DFT results

With DFT-HSE06, we obtain for an N dangling bond (backed by two Si) with added H near the interface of Si3N4 on the polar faces of Al0.25Ga0.75N (5.4 Å into the amorphous Si3N4 from interface 1, the metal face, (0001), of Al0.25Ga0.75N against Si3N4) (remark: one site in one model; a lower structure may be missing; the defect moves or rebonds away from this site; not checked against measurements) a binding energy (positive if bound) relative to interstitial H 5.7 Å into the amorphous Si3N4 (Fermi level at the CBM of Al0.25Ga0.75N) of -0.21 eV.